scheelite SrWO4 [I41/a] | MS2 | mean atomic volume: 14.6 Å3/atom
Ga<sub>3</sub>Ge<sub>2</sub>O<sub>10</sub>Pr<sub>3</sub>S<sub>3</sub> [P-62c, No. 190] | r2SCAN+D4 | mean atomic volume: 15.4 Å3/atom